compound & space group & system & experiment & theory & remark & work function Φ [eV] \\
\hline
TiNiSi (001) surface & No. 129 & t_film = 18.6 Å & - & GGA-PBEsol & - & 3.26 \\
MoAlB MAB phase (001) surface & - & t_film = 6.2 Å & - & r2SCAN+rVV10 & - & 4.51 \\
HfTiN2 & P4/nmm & (100) surface, 9.4 Å film & - & SCAN & - & 3.50 \\
Ru & - & (0001) film, about 8 Å thick, with Co for the outermost Ru & - & vdW-DF-cx & - & 4.80 \\
KHg₂ (100) surface & No. 74 & t_film = 7.6 Å & - & r²SCAN & - & 2.92 \\
CoNiAl2 & P21 & (001) surface, 9.1 Å film & - & r²SCAN & - & 4.46 \\
Heusler LuCu2In & Fm-3m & (110) surface, 7.0 Å film & - & PBE+D3(BJ) & - & 3.90 \\
rock salt YAs (001) surface & - & t_film = 11.7 Å & - & GGA-PBEsol & - & 4.06 \\
W₅Mo (010) surface & No. 65 & t_film = 4.5 Å & - & r²SCAN & - & 4.64 \\
Zr₄CuHg (101) surface & No. 123 & t_film = 9.3 Å & - & GGA-PBE & - & 3.32 \\
PbGe (112̄0) surface & No. 166 & t_film = 3.4 Å & - & GGA-PBE & - & 3.92 \\
A7 Sb (0001) surface & - & t_film = 18.4 Å & Sb (rhombohedral, R-3m): work function 4.6 eV & GGA-PBEsol & doubtful: the k-mesh, or the interpolation on it, may be too coarse & 4.30 \\
Ta₂TiC₃ (101̄0) surface & No. 164 & t_film = 5.4 Å & - & GGA-PBE & - & 4.45 \\
B1 ScSb (001) surface & - & t_film = 17.6 Å & - & PBE+rVV10L & - & 4.36 \\
CsC8 & P6/mmm & (10-10) surface, 8.6 Å film & - & GGA-PBEsol & - & 2.90 \\
Co₂PdNi₂ (110) surface & No. 107 & t_film = 5.3 Å & - & vdW-DF-cx & - & 4.76 \\
SbGaSe₂Te & No. 12 & isolated sheet, 1-layer slab & - & vdW-DF-C09 & - & 5.41 \\
CaCo₂As₂ & - & slab cut parallel to the (101) plane, ca. 11 Å thick, in the ordered crystal's own setting, outermost As sites occupied by Ge & - & rVV10 & - & 4.53 \\
CaGe₂ (112̄0) surface & No. 186 & t_film = 6.0 Å & - & GGA-PBEsol & - & 3.58 \\
Pt2Mo-type VNi₂ (001) surface & No. 71 & t_film = 11.3 Å & - & r²SCAN & - & 4.95 \\
orthorhombic PtSi & Pnma & (001) surface, 15.0 Å film & PtSi (Pnma): work function 5.4 eV (approximate mid-value of reported values) & GGA-PBE & - & 4.76 \\
CaB6 & Pm-3m & (110) surface, 5.9 Å film & CaB6 (Pm-3m): work function 2.86 eV (thermionic emitter) & GGA-PBE & doubtful & 5.06 \\
GaCCl & P-3m1 & sheet, 1 layer & - & LDA & - & 6.19 \\
FeNiB₂ (010) surface & No. 38 & t_film = 4.4 Å & - & GGA-PBE & - & 4.70 \\